Formula & Space group & Case & Functional & Remark & Result \\
\hline
Sr$_8$Ca intermetallic & #139 & (001) surface plane, thickness t = 11.8 Å & HSE06 & - & computed band gap 0.00 eV \\
Mg2SeTe & P4/mmm & (110) surface, 8.6 Å film & HSEsol & - & computed band gap 1.82 eV \\
Sc$_2$PtNiZn$_4$ intermetallic & #38 & - & r2SCAN & - & crystal density 7.817 g/cc; average nearest-neighbor distance ⟨d$_{NN}$⟩ 2.523 angstrom; a-axis lattice constant 7.374 angstrom; cell parameter along the b axis 3.848 angstrom; unit-cell parameter c 9.061 angstrom; average Sc nearest-neighbor distance 2.633 angstrom \\
nickel tungsten phosphide NiWP$_2$ & #194 & (10$\bar{1}$0) surface plane, thickness t = 8.6 Å & LDA & - & work function 5.11 eV \\
RhPdZnGa & P4mm & (110) surface, 12.9 Å film & r2SCAN+rVV10 & - & surface energy γ 1.66 J m-2 \\
Ge$_6$Si$_5$C & #6 & point defect P$_\text{Ge}$ (site 2 of 6), 1/12 substitution & HSE06 & - & substitution energy -0.06 eV \\
Ti$_2$Pd$_3$Ag intermetallic & #123 & point defect He$_\text{i}^{0}$, periodic cell with 24 atoms & PBEsol & - & greatest distance moved by any host atom 0.123 angstrom \\
Zr$_2$Ag$_2$In$_3$Sn intermetallic & #69 & - & r2SCAN & - & average nearest-neighbor distance around Sn (CN = 12) 3.090 angstrom \\
HfTiS4 & C2/m & sheet, 1 layer & LDA & - & valence band maximum below the vacuum level 6.22 eV \\
tantalum indium carbide Ta$_4$InC$_3$ & #194 & point defect Ge$_\text{C}$ (site 1 of 2), x_Ge = 16.7% & r2SCAN+rVV10 & - & density of states within about 0.4 eV of the Fermi energy 0.399 states/eV per atom \\
barium aluminum phosphide Ba$_5$Al$_5$P & #187 & point defect V$_\text{P}^{0}$, 44-atom cell, chemical potentials of the pure elements & PET-OMat-S (machine-learned potential) & - & E$_{form}$ 2.22 eV \\
monoclinic GdNbO$_4$ & - & - & HSE06 & doubtful: it includes the strain energy of another functional's geometry & ΔH$_f$ -3.24 eV atom⁻¹ \\
Ag$_2$Al intermetallic & #11 & (010) surface plane, thickness t = 6.0 Å & HSE06 & - & computed band gap 0.00 eV \\
titanium tantalum niobium carbide TiTaNb$_2$C$_3$ & #160 & point defect V$_\text{C}^{0}$ (site 3 of 3), 28-atom cell, chemical potentials of the pure elements & HSE06 & doubtful: it includes the strain energy of another functional's geometry & E$_{form}$ 0.39 eV \\
zirconium ruthenium platinum silicide Zr$_2$RuPt$_3$Si$_4$ & #115 & point defect Ru$_\text{Pt}^{0}$ (4-fold site), periodic cell with 30 atoms & r2SCAN & - & density of states within about 0.4 eV of the Fermi energy 0.461 states/eV per atom \\
PtPd intermetallic & #187 & point defect V$_\text{Pd}^{0}$, 36-atom cell, Pt-rich growth conditions & r2SCAN & - & E$_{form}$ 0.75 eV \\